Simulation summary

HSE06 run on α-Al2O3, Pt_Al, μ_tot(q = +2) = 1 μB, μ_tot(q = +1) = 0 μB (remark: such energies were too low in their lab check) finished: Eem^vert (e⁻ capture, initial q = +2) = 6.99 eV, Franck-Condon photoionization energy for hole release from charge +2 = 1.12 eV
r2SCAN+rVV10 run on borophosphosilicate glass with three B and two P to 14 Si (modelled as Si28B6P4O75), reaction P=O + H2 → P(H)-OH of one molecule with one P=O bond, at one 1.45 Å bond picked as typical, with the attacked P bonded to O at 1.45, O at 1.56, O at 1.56 and O at 1.58 Å, and the double bond's O to 1 P (remark: this method missed its lab check on reaction energies; the glass is a bond-switching model) finished: free energy change of the reaction at 25 °C with every gaseous species at 1 bar = 1.34 eV, free energy change of the reaction at 400 °C with every gaseous species at 1 bar = 1.84 eV, free energy change of the reaction at 900 °C with every gaseous species at 1 bar = 2.52 eV